Formula  Symmetry  Method  Result
intermetallic CrRh4Zn3  P4/mmm  r2SCAN meta-GGA  Cr 3d partial density of states at the Fermi level per eV per Cr atom 0.48; Rh 4d partial density of states at the Fermi level per eV per Rh atom 0.46; Zn 3d partial density of states at the Fermi level per eV per Zn atom 0.015
intermetallic Nb2Rh9Cu  P4/mmm  r2SCAN meta-GGA  Nb 4d partial density of states at the Fermi level per eV per Nb atom 0.54; Rh 4d partial density of states at the Fermi level per eV per Rh atom 0.84; Cu 3d partial density of states at the Fermi level per eV per Cu atom 0.43
intermetallic CaPd2Al2  I4/mmm  r2SCAN meta-GGA  Ca 3d partial density of states at the Fermi level per eV per Ca atom 0.41; Pd 4d partial density of states at the Fermi level per eV per Pd atom 0.24; Al 3p partial density of states at the Fermi level per eV per Al atom 0.57
Eu5Ta4O15  P-3m1  r2SCAN meta-GGA  Eu 5d partial density of states at the Fermi level per eV per Eu atom 0.006; Eu 4f partial density of states at the Fermi level per eV per Eu atom 1.06; Ta 5d partial density of states at the Fermi level per eV per Ta atom 0.013; O 2p partial density of states at the Fermi level per eV per O atom 0.004
intermetallic SrAu6Bi2  Immm  r2SCAN meta-GGA  Sr 4d partial density of states at the Fermi level per eV per Sr atom 0.31; Au 5d partial density of states at the Fermi level per eV per Au atom 0.078; Bi 6s partial density of states at the Fermi level per eV per Bi atom 0.019; Bi 6p partial density of states at the Fermi level per eV per Bi atom 0.73
Ca2PtP2  C2/m  r2SCAN meta-GGA  Ca 3d partial density of states at the Fermi level per eV per Ca atom 0.16; Pt 5d partial density of states at the Fermi level per eV per Pt atom 0.31; P 3p partial density of states at the Fermi level per eV per P atom 0.29
VWMo  C2/m  r2SCAN meta-GGA  V 3d partial density of states at the Fermi level per eV per V atom 0.61; W 5d partial density of states at the Fermi level per eV per W atom 0.30; Mo 4d partial density of states at the Fermi level per eV per Mo atom 0.30
intermetallic Sr3Mn2Sn7  Cmmm  r2SCAN meta-GGA  Sr 4d partial density of states at the Fermi level per eV per Sr atom 0.22; Mn 3d partial density of states at the Fermi level per eV per Mn atom 0.42; Sn 5s partial density of states at the Fermi level per eV per Sn atom 0.045; Sn 5p partial density of states at the Fermi level per eV per Sn atom 0.33
Cs4PaNp3S12  Im-3m  r2SCAN+rVV10  Pa 6d partial density of states at the Fermi level per eV per Pa atom 0.027; Pa 5f partial density of states at the Fermi level per eV per Pa atom 0.12; Np 6d partial density of states at the Fermi level per eV per Np atom 0.021; Np 5f partial density of states at the Fermi level per eV per Np atom 0.72; S 3p partial density of states at the Fermi level per eV per S atom 0.14
intermetallic LiIr3  Imm2  r2SCAN meta-GGA  Ir 5d partial density of states at the Fermi level per eV per Ir atom 0.80
intermetallic Rh2IrGa4  Cmmm  r2SCAN meta-GGA  Rh 4d partial density of states at the Fermi level per eV per Rh atom 0.52; Ir 5d partial density of states at the Fermi level per eV per Ir atom 0.40; Ga 4s partial density of states at the Fermi level per eV per Ga atom 0.032; Ga 4p partial density of states at the Fermi level per eV per Ga atom 0.23
La2CuRhO6  P-1  r2SCAN+U  La 5d partial density of states at the Fermi level per eV per La atom 0.021; La 4f partial density of states at the Fermi level per eV per La atom 0.006; Cu 3d partial density of states at the Fermi level per eV per Cu atom 0.047; Rh 4d partial density of states at the Fermi level per eV per Rh atom 0.63; O 2p partial density of states at the Fermi level per eV per O atom 0.079
intermetallic Pd5Cu2Au4  C2/m  r2SCAN meta-GGA  Pd 4d partial density of states at the Fermi level per eV per Pd atom 0.68; Cu 3d partial density of states at the Fermi level per eV per Cu atom 0.14; Au 5d partial density of states at the Fermi level per eV per Au atom 0.12
palladium copper silicide (Pd2Cu5Si)  Pbam  r2SCAN meta-GGA  Pd 4d partial density of states at the Fermi level per eV per Pd atom 0.23; Cu 3d partial density of states at the Fermi level per eV per Cu atom 0.098; Si 3p partial density of states at the Fermi level per eV per Si atom 0.46
intermetallic Sc5HfCo6  Cmmm  r2SCAN meta-GGA  Sc 3d partial density of states at the Fermi level per eV per Sc atom 0.27; Hf 5d partial density of states at the Fermi level per eV per Hf atom 0.40; Co 3d partial density of states at the Fermi level per eV per Co atom 0.16
intermetallic V2CoRh6  Fmmm  r2SCAN meta-GGA  V 3d partial density of states at the Fermi level per eV per V atom 0.55; Co 3d partial density of states at the Fermi level per eV per Co atom 0.64; Rh 4d partial density of states at the Fermi level per eV per Rh atom 0.65
Ca2SbS  R-3m  r2SCAN+rVV10  Ca 3d partial density of states at the Fermi level per eV per Ca atom 0.15; Sb 5s partial density of states at the Fermi level per eV per Sb atom 0.006; Sb 5p partial density of states at the Fermi level per eV per Sb atom 1.13; S 3p partial density of states at the Fermi level per eV per S atom 0.009
intermetallic Ca8Pt2Bi  C2/m  r2SCAN meta-GGA  Ca 3d partial density of states at the Fermi level per eV per Ca atom 0.42; Pt 5d partial density of states at the Fermi level per eV per Pt atom 0.081; Bi 6s partial density of states at the Fermi level per eV per Bi atom 0.016; Bi 6p partial density of states at the Fermi level per eV per Bi atom 0.17
tantalum manganese germanide (Ta2Mn3Ge)  P63/mmc  r2SCAN meta-GGA  Ta 5d partial density of states at the Fermi level per eV per Ta atom 0.68; Mn 3d partial density of states at the Fermi level per eV per Mn atom 0.79; Ge 4s partial density of states at the Fermi level per eV per Ge atom 0.043; Ge 4p partial density of states at the Fermi level per eV per Ge atom 0.21
intermetallic Sc2PtGa3  Pmm2  r2SCAN meta-GGA  Sc 3d partial density of states at the Fermi level per eV per Sc atom 0.78; Pt 5d partial density of states at the Fermi level per eV per Pt atom 0.22; Ga 4s partial density of states at the Fermi level per eV per Ga atom 0.030; Ga 4p partial density of states at the Fermi level per eV per Ga atom 0.26
intermetallic SrYMgIn  P4mm  r2SCAN meta-GGA  Sr 4d partial density of states at the Fermi level per eV per Sr atom 0.44; Y 4d partial density of states at the Fermi level per eV per Y atom 0.87; In 5s partial density of states at the Fermi level per eV per In atom 0.032; In 5p partial density of states at the Fermi level per eV per In atom 0.39
ScTaNb2C4  P2/m  r2SCAN meta-GGA  Sc 3d partial density of states at the Fermi level per eV per Sc atom 0.18; Ta 5d partial density of states at the Fermi level per eV per Ta atom 0.33; Nb 4d partial density of states at the Fermi level per eV per Nb atom 0.53; C 2p partial density of states at the Fermi level per eV per C atom 0.16
intermetallic BaRh  Cmcm  r2SCAN meta-GGA  Ba 5d partial density of states at the Fermi level per eV per Ba atom 0.29; Rh 4d partial density of states at the Fermi level per eV per Rh atom 0.71
erbium copper arsenide (ErCuAs2)  P4/nmm  r2SCAN meta-GGA  Er 5d partial density of states at the Fermi level per eV per Er atom 0.13; Cu 3d partial density of states at the Fermi level per eV per Cu atom 0.096; As 4s partial density of states at the Fermi level per eV per As atom 0.023; As 4p partial density of states at the Fermi level per eV per As atom 0.23